an N vacancy decorated with 2 F atoms in the interfacial region of HfO₂ on GaN(0001) (1.5 Å into the GaN from interface 1, the Ga face, (0001), of GaN against HfO2) was studied in HSE (remark: one site in one model), where its net spin moment (charge state +1) equals 0.00 μB.

A Ge-on-B substitution (GeB) in zirconium boride (ZrB₂) (space group P6/mmm, No. 191) was studied in PBEsol on r2SCAN geometries (remark: not checked against measurements; may not be converged with the cell's size), where its solution energy (against bulk Ge and bulk B) equals 3.10 eV.

A Si–Ge defect pair (SiN–GeSi) in beta-trisilicon tetranitride (space group P6₃/m, No. 176) (charge +2, spin 1/2, on the N site with 3 Si at a mean 1.74 Å, about Cs symmetry, nucleus: N with 3 Si at 1.72 to 1.79 Å, 2.5 Å from the atom with the most spin, mean of 2 alike) was studied in r2SCAN on HSE06 geometries, where its quadrupole coupling eQVzz/h of ¹⁴N equals -1.24 MHz and its net spin on the atom (in its Voronoi cell) equals 0.040 electrons.

the aqueous cleavage of the W-O bond of WO2(OH)-OWO2OH (a cluster model of WO3) by acid hydrolysis with H3O⁺ (3 further explicit waters, etchant at 1 mol/L, hydrolysis) was studied in LC-ωPBE-D3(BJ)/SMD//B3LYP-D4 (remark: this method missed its lab check; includes the metal's uptake of water; the metal may hold too few waters; forms with a further bridge, which can be much lower, were left out), where its Gibbs energy of the reactant complex relative to the separated reactants (25 °C) equals -18.9 kJ/mol, its Gibbs energy of the transition state relative to the separated reactants (W-O breaks, 25 °C) equals 27.1 kJ/mol and its Gibbs energy of the product complex relative to the separated reactants (25 °C) equals 12.1 kJ/mol.